| Formula | Symmetry | Case | Theory | Remark | Fermi contact term for ⁶⁹Ga [MHz] | Axial hyperfine coupling constant b of ⁶⁹Ga (with A∥ = a + 2b) [MHz] |
|---|---|---|---|---|---|---|
| wurtzite GaN | P63mc | interstitial O, charge -1, spin 1/2, about Cs symmetry, nucleus: Ga with 4 N at 1.95 to 1.99 Å, 4.31 Å from the atom with the most spin, mean of 2 alike | r²SCAN on HSE06 geometries | this charge is never the stable one; the isotropic part lacks core polarization; in a test radical the isotropic part was over 25% off the all-electron value | -8.93 | 0.95 |
| monoclinic gallia | - | Ga vacancy, charge 0, spin 1/2, on the Ga site with 4 O at a mean 1.84 Å, about C1 symmetry, nucleus: Ga with 6 O at 1.92 to 2.20 Å, 2.2 Å from the atom with the most spin | r²SCAN on HSE06 geometries | this charge is never the stable one; the isotropic part lacks core polarization; in a test radical the isotropic part was over 25% off the all-electron value | -20.8 | 0.40 |